| formula | space group | method | bulk modulus [GPa] |
|---|---|---|---|
| Mg3Ta3Nb3O11 | P3m1 | r²SCAN | 200 |
| antiperovskite Mg3BiN | - | r²SCAN+rVV10 | 82 |
| Ca2Al3O6 | I-43m | r²SCAN | 53 |
| BaSrPH | P21/c | r²SCAN+rVV10 | 35 |
| Y3Ge5 | Fdd2 | r²SCAN | 78 |
| Hf4Ni4Ga2SbAs | I-42m | r²SCAN | 147 |
| KMgCrO4F | Pna21 | r²SCAN | 42 |
| Ag4Au3Zn | P4/mmm | r²SCAN | 124 |
| Cs2BaGeCl6 | P21/c | r²SCAN+rVV10 | 24 |
| YMg4Nb3 | P4/mmm | r²SCAN | 58 |
| RbCu3Se2 | C2/m | r²SCAN+rVV10 | 46 |
| PbPt2O6 | Pbcn | r²SCAN | 199 |
| Hf4TaN4 | I4/m | r²SCAN | 263 |
| CsKIn2Sb8 | P2 | r²SCAN+rVV10 | 16 |
| Na5(CN2)2(N3) | I4/mmm | r²SCAN | 48 |
| Sr4PtAs2 | I-42d | r²SCAN+rVV10 | 43 |